First-principles data

Task: estimate the r2SCAN+rVV10 result for C$_{16}$H$_{13}$Br$_{2}$ClN$_{2}$O$_{3}$ [P2$_{1}$, #4].
Answer: distance between the nearest hydrogen and nitrogen atoms 1.01 angstrom, distance between the nearest carbon and hydrogen atoms 1.08 angstrom, distance between the nearest carbon and oxygen atoms 1.21 angstrom, distance between the nearest carbon and nitrogen atoms 1.33 angstrom, first-neighbor distance r(C–C) 1.39 angstrom and distance between the nearest carbon and chlorine atoms 1.73 angstrom

Q: What does r²SCAN give for Ti$_{2}$AlC MAX phase?
A: The imaginary part of the dielectric constant due to interband transitions at 0.5 eV is 25, the imaginary part of the dielectric constant due to interband transitions at 0.75 eV is 27, the imaginary part of the dielectric constant due to interband transitions at 1 eV is 23, the imaginary part of the dielectric constant due to interband transitions at 1.25 eV is 22, the imaginary part of the dielectric constant due to interband transitions at 1.5 eV is 17 and the imaginary part of the dielectric constant due to interband transitions at 2 eV is 15.

Q: What does r²SCAN give for Sr2Cu3AgP4 [P-4m2]?
A: The computed energy band gap is 0.00 eV.

Q: What does r2SCAN+U give for Fr$_{3}$PuF$_{7}$ [Cm, #8]?
A: The magnetic moment per atom is 0.36 Bohr magnetons per atom.

Task: estimate the r2SCAN+rVV10 result for Sr$_{6}$PtSb$_{2}$ [P$\bar{6}$2m, #189].
Answer: DOS at E$_{F}$ with SOC 0.34 per eV per atom

Task: estimate the r²SCAN result for Zn$_{12}$In [I4/mmm, #139] (remark: elastically unstable).
Answer: ρ$_{calc}$ 7.34 g/cm^3

Q: What does r²SCAN give for Na$_{3}$LiSn$_{2}$O$_{6}$ [C2/m, #12]?
A: The average volume per atom is 11.6 Å^3/atom.

Q: What does r²SCAN give for V$_{2}$Cr$_{4}$Ga$_{3}$C$_{3}$ [C2/c, #15]?
A: The average V Bader charge is 1.26 e, the average Cr Bader charge is 0.93 e, the average Ga Bader charge is -0.46 e and the average C Bader charge is -1.62 e.